DFT results

| compound | space group | case | functional | result |
|---|---|---|---|---|
| Pt3Se4Te2 | C2/m | - | DFT-PBEsol | density of states within about 0.2 eV of the Fermi level 0.287 states/eV per atom |
| matlockite-type bismuth oxychloride | - | isolated sheet, 1-layer | SevenNet-0+D3(BJ) (machine-learned potential) | formation energy -1.39 eV per atom |